Calculated properties

compound, system, method, remark, "Eb (positive if bound) vs. H_i at a depth of 6.5 Å in Si, at EF = Ev(Si) [eV]", "E_bind w.r.t. interstitial H lying 6.5 Å into the Si (mid-gap Fermi energy in Si, positive for exothermic binding) [eV]", binding energy with respect to the hydrogen interstitial 6.5 Å deep in the silicon (positive when bound) for a Fermi level at the silicon conduction band edge [eV]
a Si dangling bond (backed by two Si and one O) with added H near the interface of HfO2/SiO2 on Si(001) (model 2), "0.6 Å into the Si from interface 1, the upper (001) face of Si against SiO2", r²SCAN, one site in one model; a lower structure may be missing; the same calculation in HSE06 missed its lab check, 2.38, 2.76, 2.69